Calculated properties

* RbInSnBr6 (P312): LDA mean electron effective mass 0.85 m_e
* monoclinic RbNaIn2Br4 (P2/m, No. 10): HSE06 mean electron effective mass 0.42 m_e
* trigonal RbLiCdO2 (P3m1, No. 156): PBEsol mean electron effective mass 0.27 m_e
* rhombohedral LiLaTe2 (R-3m, No. 166): LDA mean electron effective mass 0.37 m_e
* rhombohedral K3YI6 (R-3, No. 148): LAK (remark: doubtful) mean electron effective mass 2.47 m_e
* Mg5Se2Te3 (R3m): LDA mean electron effective mass 0.20 m_e
* Ra2LuBiO6 (Fm-3m): v2-sregTM mean electron effective mass 0.28 m_e
* tetragonal SrLa2O2F4 (I4/mmm, No. 139): BLYP mean electron effective mass 0.93 m_e